At the r2SCAN meta-GGA level, an O atom (neighbours Zn at 1.90 Å (which has 4 O), Zn at 1.95 Å (4 O), In at 2.08 Å (5 O), Zn at 2.15 Å (3 O); 3.63 Å from the defect) at an O vacancy holding one H (charge +1; as H on metal; the missing O was bonded to 2 In and 1 Ga; nearest metals Ga at 1.9 Å, In at 2.4 Å, In at 2.9 Å, Zn at 3.3 Å and Zn at 4.0 Å) in amorphous InGaZnO4 of low density (4.75 g/cm³) (remark: such values missed their lab check; a learned potential made the glass; the sign means little, as η is near 1) shows a ¹⁷O quadrupole coupling C_Q (eQV_zz/h) of -2.33 MHz and an asymmetry parameter η of the electric field gradient tensor of 0.98.

At the HSE06 on r2SCAN geometries level, an O atom (bonded to 1 In and 2 Ga; 1.68 Å from the defect) at interstitial H (charge +1; as a hydroxyl; nearest metals In at 2.6 Å, In at 2.6 Å, In at 2.7 Å, Ga at 2.8 Å and Ga at 2.9 Å) in amorphous 3:1:2 indium-gallium-zinc oxide (remark: such values missed their lab check; a learned potential made the glass; the sign means little, as η is near 1) shows a ¹⁷O quadrupole coupling C_Q (eQV_zz/h) of 3.81 MHz.

At the HSE06 on r2SCAN geometries level, an O atom (bonded to 1 In, 1 Ga and 1 Zn at 1.82 to 2.05 Å) in amorphous 2:1:3 indium-gallium-zinc oxide (sample 1, generated by quenching, no defect introduced) (remark: such values missed their lab check; a learned potential made the glass) shows a ¹⁷O quadrupole coupling C_Q (eQV_zz/h) of 4.80 MHz.

According to LAK on r2SCAN geometries, an O atom (bonded to 2 In, 1 Ga and 1 Zn; 3.06 Å from the defect) at an O vacancy (charge +2; the missing O was bonded to 1 In and 2 Ga; nearest metals Ga at 2.0 Å, In at 2.1 Å, Ga at 2.3 Å, Zn at 2.7 Å and In at 3.4 Å) in amorphous 3:1:1 indium-gallium-zinc oxide (remark: such values missed their lab check; a learned potential made the glass) has a ¹⁷O quadrupole coupling C_Q (eQV_zz/h) of -3.78 MHz.

At the HSE06 on r2SCAN geometries level, an O atom (bonded to 1 In, 2 Ga and 1 Zn; 2.91 Å from the defect) at interstitial H (charge -1; as H on metal; nearest metals Ga at 1.6 Å, Ga at 2.4 Å, Zn at 2.4 Å, Ga at 2.8 Å and Zn at 2.9 Å) in amorphous 1:3:2 indium-gallium-zinc oxide (remark: such values missed their lab check; a learned potential made the glass; usually not the lowest form at this charge; includes a lasting rearrangement of the glass) shows a ¹⁷O quadrupole coupling C_Q (eQV_zz/h) of 3.21 MHz.

According to HSE06 on r2SCAN geometries, an O atom (bonded to 3 Ga; 2.49 Å from the defect) at interstitial H (charge -1; as H on metal; nearest metals Ga at 1.6 Å, Ga at 2.1 Å, Ga at 2.8 Å, Ga at 2.8 Å and Ga at 3.5 Å) in a-Ga2O3 (remark: such values missed their lab check; a learned potential made the glass; usually not the lowest form at this charge) has a ¹⁷O quadrupole coupling C_Q (eQV_zz/h) of 6.59 MHz.

According to r2SCAN meta-GGA, an O atom (bonded to 3 In at 1.98 to 2.07 Å) in amorphous In-Ga oxide (In:Ga = 3:1) (defect-free, quenched sample 2) (remark: such values missed their lab check; a learned potential made the glass) has a ¹⁷O quadrupole coupling C_Q (eQV_zz/h) of 5.55 MHz and an asymmetry parameter η of the electric field gradient tensor of 0.33.

According to HSE06 on r2SCAN geometries, an O atom (bonded to 2 In and 2 Zn at 1.95 to 2.24 Å) in amorphous 5:1:6 indium-gallium-zinc oxide (sample 3, generated by quenching, no defect introduced) (remark: such values missed their lab check; a learned potential made the glass) has a ¹⁷O quadrupole coupling C_Q (eQV_zz/h) of -1.13 MHz.